Calculated properties

crystal, system, method, remark, "lg(r_net / s⁻¹) per site, competing pathways excluded, T = 150 °C", "lg(r_net / s⁻¹) per site, competing pathways excluded, T = 250 °C", "lg(r_net / s⁻¹) per site, competing pathways excluded, T = 350 °C", "lg(r_net / s⁻¹) per site, competing pathways excluded, T = 450 °C"
clean p(2×2)-reconstructed Si(100) surface with asymmetric dimers, "reaction PH3 → PH2* + H*, lateral cell area 1.18 nm², under 10 Pa of gas", transition-state theory on optB88-vdW//r2SCAN+rVV10, "r2SCAN+rVV10 missed its lab check on sticking probabilities; a by-product's leaving isn't counted; a lower path may exist; the product can fall back, so it assumes a further step that takes 1 s", 4.6, 4.6, 3.6, 1.6
(101) surface of α-cristobalite SiO2 at a coverage of 4.9 OCH3 nm⁻², "reaction SiMe3(NMe2) → SiMe3* + NMe2* (opening one of the surface's Si-O bonds; SiMe3(NMe2) = (dimethylamino)trimethylsilane), lateral cell area 1.63 nm², under 10 Pa of gas", transition-state theory on rev-vdW-DF2//r2SCAN+rVV10, "this method missed its lab check on sticking probabilities; a lower path may exist; a lower, reacted state exists; the product can fall back, so it assumes a further step that takes 1 s; with estimated vibrations", -44.9, -39.8, -36.2, -33.6